Computed values

| formula | space group | system | functional | remark | result |
|---|---|---|---|---|---|
| In-Ga-Zn oxide (amorphous, 1:4:1 metal atomic ratio) | - | Zn atom (neighbours O at 1.92, 1.94 and 1.98 Å; H at 1.79 Å; nearest metal Ga at 2.89 Å; 1.79 Å from the defect) at an O vacancy holding one H (charge -1; as H on metal; the missing O was bonded to 1 In, 1 Ga and 1 Zn; nearest metals Ga at 1.5 Å, In at 1.8 Å, Zn at 2.3 Å, In at 3.4 Å and Ga at 3.6 Å) | HSE06 ΔSCF on r2SCAN geometries | not checked against measurements; a learned potential made the glass; metals trap two of the electrons, and in HSE06 such forms are almost never as stable as charge +1; without the cell's charged background, about 0.2 eV higher per unit of positive charge | Zn 2p BE shift vs. mean Zn BE of the defect-free film -0.20 eV |
| NMe3 adsorbed on Si(111), with one H on each top Si atom | - | coverage 0.87 per nm², intact | RPBE-D3//r2SCAN+rVV10 | not checked against measurements | binding energy to the surface (negative if bound) -0.29 eV |
| SiH2Cl–Cl bond-breaking step SiH2Cl2* → SiH2Cl* + Cl* on Si-terminated TaSi2(10-12) with 7.9 CH3O nm⁻² preadsorbed | - | 1.53 nm² cell | optB88-vdW//rev-vdW-DF2 | the same calculation in rev-vdW-DF2 missed its lab check on clean surfaces' barriers; the layer has a lower arrangement that the search missed; the saddle has no imaginary mode on a rigid slab; the surface itself rearranges; counts from the reactant's rearranged layer; the top may be too high, as its layer is in a higher form than the reactant's; the search may have missed a lower arrangement of the layer; may include a further rebuilding of the surface; a lower path, on which other bonds change too, may exist; the barrier may be too low, as DFT didn't follow the whole path | TS energy vs. gas-phase reactant 0.51 eV |
| otherwise H-terminated Ge(001)-(2×1) with a top layer of Si | - | reaction Cl* + H* → HCl(g) (recombinative desorption) at the two atoms of one dimer (Si-Cl and Si-H), 2.56 nm² cell | RPBE//r2SCAN+rVV10 | not checked against measurements | reaction energy to the separated products 2.43 eV |
| an N vacancy with added F near the interface of SiO2 on the polar faces of GaN | - | 5.9 Å into the GaN from interface 2, the N face, (000-1), of GaN against SiO2 | HSE06 | one site in one model; shallow levels aren't counted | preferred charge state in the p-type limit (Fermi level at the GaN VBM) 2 e; stable defect charge state at EF = EC of GaN 0.00 e |
| In-Ga-Zn oxide (amorphous, 1:3:2 metal atomic ratio) | - | Ga atom (with a share of the trapped electrons; neighbours O at 1.86, 1.90, 1.91 and 2.10 Å; nearest metal In at 2.74 Å; 1.76 Å from the defect) at an O vacancy (charge 0; the missing O was bonded to 1 In and 2 Ga; nearest metals Ga at 1.8 Å, In at 1.8 Å, Ga at 2.8 Å, Ga at 3.3 Å and Zn at 3.3 Å) | HSE06 on r2SCAN geometries | such values missed their lab check; a learned potential made the glass | quadrupole interaction constant C_Q of the ⁷¹Ga nucleus 22.7 MHz; EFG tensor asymmetry 0.81 |
| the reaction RuCp2* → Ru(Cp)* + (Cp)* on Al-terminated RuAl(100) precovered with 16.1 H per nm² | - | 1.61 nm² cell | optB88-vdW//rev-vdW-DF2 | the same calculation in rev-vdW-DF2 missed its lab check on clean surfaces' barriers; any barrier to entering the layer is left out; the saddle is mainly another motion than the bond's breaking | TS energy vs. gas-phase reactant -0.56 eV |
| formation of [Sn(C3H4N2)2(H2O)2]²⁺ from [Sn(C3H4N2)(H2O)3]²⁺ and C3H4N2 in aqueous solution with release of H2O | - | ligand, in any protonation state: imidazole | ωB97M-V/SMD//B3LYP-D4 with no outer waters | this method missed its lab check; the method's mean absolute error on like measurements is 9.3 log units | log10 of the association constant at 25 °C 3.4; ΔG°_rxn(25 °C) -19.3 kJ/mol |
| pristine Pd(111) | - | C atom (bonded to H and 2 C, and to 2 Pd of the surface) of intact adsorbed Ru(EtCp)2, coverage 0.95 per nm² | PBEsol ΔSCF on r2SCAN+rVV10 geometries | not checked against measurements; partly dissociated, with a bond stretched by over 18% | C 1s core-level shift (CLS), vacuum-aligned by adding the adsorbate-free surface's work function, referenced to C bonded to H, 2 C and Ru in an isolated Ru(EtCp)2 molecule (heavy-neighbour distances 1.43, 1.43 and 2.18 Å) -0.28 eV |
| fivefold-coordinated site on the α-AlF3 (01-12) surface | - | ligand transfer F* + Zn(C2H5)2 → C2H5* + ZnF(C2H5), which hands C2H5 to a top Al atom (originally bonded to 5 F), 1.92 nm² cell | r2SCAN+rVV10 | this method missed its lab check on barriers; a lower path may exist; the product has a lower form | highest overall barrier between any state and a later state, with the desorption step counted 3.18 eV |
| hafnium(IV) carbide | Fm-3m, no. 225 | vacancy-assisted gallium migration, on C's site, paired with a vacancy of C, rich limits set by the pure elements or spontaneous vacancies, ignoring other compounds | optB86b-vdW on r2SCAN geometries | the same calculation in r2SCAN missed its lab check; diffusion in real samples may be far faster | Hf-rich activation energy for diffusion via equilibrium vacancies 3.22 eV; C-rich activation energy for diffusion via equilibrium vacancies 4.64 eV |
| extra O atom at an interstitial site near the amorphous Al2O3/amorphous InGaZnO4 interface | - | 6.0 Å into the amorphous InGaZnO4 from interface 2, bonded to 2 O at charge +2, bonded to 1 Ga + 3 In + 1 Zn at charge -2, Fermi level at the VBM of amorphous InGaZnO4, against O2 molecules | HISS | one site in one model; the defect moves or rebonds away from this site; not checked against measurements | formation energy (q = 0) 1.00 eV |